compound, space group, system, theory, remark, result
CdZnSe2, P3m1, "-3.6% biaxial strain in the (0001) plane, other dimensions held", Stillinger-Weber (force field), without LO-TO splitting, highest phonon wavenumber at q = 0 (without LO–TO splitting) 340 cm^-1
rhombohedral Y3AsO6, R-3, -, MACE-MPA-0 (machine-learned potential), -, C44 47.78 GPa; Poisson's ratio (Voigt–Reuss–Hill average) 0.333; polycrystalline longitudinal elastic wave velocity vl 6.346 km/s; S-wave velocity of the polycrystalline material 3.173 km/s; Debye temperature from elastic constants 431.6 K
LaPtAuIn2, P4/nmm, -, PBEsol, -, mass per unit volume 11.06 g/cm^3; mean nearest-neighbour (NN) spacing 2.803 angstrom; a-axis lattice constant 4.488 angstrom; c-axis lattice parameter 11.34 angstrom; avg. NN distance at the Au site (4 neighbors) 2.725 angstrom
trigonal Ga2B2N3As, P3m1, P = 2 GPa, r2SCAN+rVV10, -, volumetric strain -5.124 %